trigonal Cu2Ru4Ta3Ti3 (10-10) surface (P-3m1), 7.6 Å thick layer / DFT-r2SCAN (remark: doubtful: it includes the strain energy of another functional's geometry) / surface energy: 2.56 J/m²
Al2PAs (R3m), (11-20) surface, 3.9 Å film / DFT-PBEsol / surface energy: 0.73 J/m²
W3GeSi5 (Fmm2), (010) surface, 13.8 Å film / DFT-PBE / surface energy: 2.31 J/m²
SiCO4 (Cc), (010) surface, 3.9 Å film / DFT-PBE / surface energy: 0.43 J/m²
tetragonal InTe (101) surface (I4/mcm), 5.4 Å thick layer / DFT-PBEsol / surface energy: 0.22 J/m²
B1 NbC (001) surface, 6.7 Å thick layer / PET-MAD-S 1.6 (machine-learned potential) / surface energy: 1.50 J/m² [expt.: NbC (Fm-3m): mean surface energy 2.35 J/m²]
rhombohedral GeSb2Te4 (10-11) surface (R-3m), 3.7 Å thick layer / DFT-PBEsol / surface energy: 0.44 J/m²
trigonal Te (0001) surface (P3_121), 6.0 Å thick layer / PW91+SOC (remark: doubtful: it includes the strain energy of another functional's geometry) / surface energy: 0.22 J/m²